Calculated properties

DFT (r2SCAN) run on Ti4C3N (I4/mmm, tetragonal) finished: mass density = 5.04 g/cm^3, energy above the lowest-energy combination of other phases = -3 meV/atom, E_coh per atom = 7.05 eV/atom, density of states at the Fermi level = 0.22 per eV per atom
r2SCAN+rVV10 run on PdAlGeIrTe2 (P21/c) finished: mass density = 8.88 g/cm^3, energy above the lowest-energy combination of other phases = 88 meV/atom, E_coh per atom = 4.59 eV/atom
r2SCAN+rVV10 run on elemental silver (Pmm2, orthorhombic), NM calculation finished: mass density = 10.21 g/cm^3, E_coh per atom = 3.11 eV/atom, density of states at the Fermi level = 0.249 per eV per atom [lab value: Ag (Fm-3m): density = 10.5 g/cm³ (pure), cohesive energy = 68.4 kcal/mol (298 K)]
hybrid DFT (HSE06) run on YbBe11Se12 (P31m, trigonal) finished: mass density = 3.51 g/cm^3, energy above the lowest-energy combination of other phases = 291 meV/atom
DFT (r2SCAN) run on V6CN (C2, monoclinic) finished: mass density = 6.01 g/cm^3, E_coh per atom = 5.64 eV/atom, density of states at the Fermi level = 0.512 per eV per atom
r2SCAN+U run on FeAlV2O8 (C2/m, monoclinic) finished: mass density = 3.82 g/cm^3, energy above the lowest-energy combination of other phases = 12 meV/atom
DFT (r2SCAN) run on Sc2CuAs (Pmmn, orthorhombic) finished: mass density = 4.88 g/cm^3, E_coh per atom = 4.57 eV/atom, density of states at the Fermi level = 0.721 per eV per atom
DFT (r2SCAN) run on bismuth trioxide (Fd-3m, cubic) finished: mass density = 8.54 g/cm^3, energy above the lowest-energy combination of other phases = 36 meV/atom, E_coh per atom = 3.86 eV/atom [lab value: Bi2O3 (P21/c): cohesive energy = 1735.6 kJ/mol (298 K, enthalpy of atomisation at 298.15 K); Bi2O3 (bismite, P21/c): density = 9 g/cm³]
DFT (r2SCAN) run on Rb2CaCdF6 (P4/nbm, tetragonal) finished: mass density = 4.20 g/cm^3, energy above the lowest-energy combination of other phases = -1 meV/atom, E_coh per atom = 4.21 eV/atom
DFT (r2SCAN) run on Ta5W2C5 (I4/mmm, tetragonal) finished: mass density = 15.34 g/cm^3, energy above the lowest-energy combination of other phases = 8 meV/atom, E_coh per atom = 8.38 eV/atom, density of states at the Fermi level = 0.48 per eV per atom
DFT (r2SCAN) run on Li2SrHf2N4 (R-3m, rhombohedral) finished: mass density = 8.03 g/cm^3, E_coh per atom = 5.55 eV/atom
DFT (r2SCAN) run on Y2HfO5 (Cmcm, orthorhombic) finished: mass density = 5.84 g/cm^3, energy above the lowest-energy combination of other phases = 50 meV/atom, E_coh per atom = 7.43 eV/atom